DFT results

* AgPt₃Hf₄ in Pm: hybrid DFT (HSE06) density of states within about 0.2 eV of the Fermi level 0.342 states/eV per atom
* HfTe₂ in P6₃mc: r2SCAN+D3(BJ) density of states within about 0.2 eV of the Fermi level 0.188 states/eV per atom, shear modulus (Hill average) 17.27 GPa, Young's modulus (Hill average) 42.55 GPa, elastic constant C11 79.44 GPa, elastic constant C12 15.53 GPa, elastic constant C13 8.69 GPa
* GaCoOsZr in F4̄3m, on the lattice of ZrFeCoGa: SCAN density of states within about 0.2 eV of the Fermi level 0.140 states/eV per atom, largest spin moment on one atom 0.000 μB
* La2CrRu3P4 in P-4m2: WC density of states within about 0.2 eV of the Fermi level 0.682 states/eV per atom, spin polarisation near the Fermi level -9.50 %, largest spin moment on one atom 2.205 μB
* Os₂LaGe₂ in I4/mmm: DFT (LDA) density of states within about 0.2 eV of the Fermi level 0.520 states/eV per atom
* CdY2Cu2 in P4/mbm: r2SCAN-L density of states within about 0.2 eV of the Fermi level 0.901 states/eV per atom
* SiSe in F4̄3m: BEEF-vdW density of states within about 0.2 eV of the Fermi level 0.371 states/eV per atom, mean Fermi velocity 4.952 10⁵ m/s, energy relative to the Cmc21 structure 735.9 meV/atom
* Ag2TlSe2 in I4/mmm: DFT (r2SCAN) density of states within about 0.2 eV of the Fermi level 0.700 states/eV per atom
* Ge3Si4C3 in R3m, at 4.5 GPa: GFN1-xTB (tight binding) density of states within about 0.2 eV of the Fermi level 0.130 states/eV per atom
* Au₃RuLa₄ in Pmm2: TM density of states within about 0.2 eV of the Fermi level 0.732 states/eV per atom
* W4AlGeC2 in P-6m2: mBEEF density of states within about 0.2 eV of the Fermi level 0.537 states/eV per atom
* RuPtP in F-43m, -1% biaxial strain in the (110) plane: DFT (PBEsol) density of states within about 0.2 eV of the Fermi level 0.336 states/eV per atom, mean Fermi velocity 8.572 10⁵ m/s, energy relative to the unstrained cell 3.637 meV/atom, mean in-plane stress, positive in tension -4.004 GPa
* In₂AgMnTe₄ in I4̄2m: DFT (LDA) density of states within about 0.2 eV of the Fermi level 0.358 states/eV per atom, spin polarisation near the Fermi level -79.81 %, largest spin moment on one atom 3.719 μB
* NbRu2Al3 in P4/mmm, +3.38% shear strain between [001] and [100]: TPSS density of states within about 0.2 eV of the Fermi level 0.704 states/eV per atom
* ZnAg₂GeTe₄ in I4̄2m: DFT (LDA) density of states within about 0.2 eV of the Fermi level 0.144 states/eV per atom
* Ni₂CoMoSi₅ in Imm2, +2% biaxial strain in the (100) plane: DFT (LDA) density of states within about 0.2 eV of the Fermi level 0.576 states/eV per atom
* Au₄CoRu₄ in I4/mmm, -3.6% biaxial strain in the (100) plane: DFT (r2SCAN) density of states within about 0.2 eV of the Fermi level 0.807 states/eV per atom, spin polarisation near the Fermi level -17.18 %, largest spin moment on one atom 2.174 μB
* IrTa₂O₆ in P3̄m1, on the lattice of Ru2IrO6: PBEsol+U density of states within about 0.2 eV of the Fermi level 0.615 states/eV per atom
* Ni₂PtTe₃Se₃ in R3: DFT (LDA) density of states within about 0.2 eV of the Fermi level 0.449 states/eV per atom
* NiCu₄Pt₂Rh in I4/mmm: DFT (LDA) density of states within about 0.2 eV of the Fermi level 1.391 states/eV per atom
* ZrNb₂SeTe₅ in P3m1: HSE06+D3(BJ) density of states within about 0.2 eV of the Fermi level 0.396 states/eV per atom
* Sn₃Ni₄CoY₂ in P4̄m2: mBEEF density of states within about 0.2 eV of the Fermi level 0.608 states/eV per atom, spin polarisation near the Fermi level -10.80 %, largest spin moment on one atom 1.918 μB
* ZrLu₃As₄ in Cmmm: PBEsol+SOC density of states within about 0.2 eV of the Fermi level 0.246 states/eV per atom
* Hf2TlN in R3m: DFT (r2SCAN) density of states within about 0.2 eV of the Fermi level 0.366 states/eV per atom, mean Fermi velocity 4.799 10⁵ m/s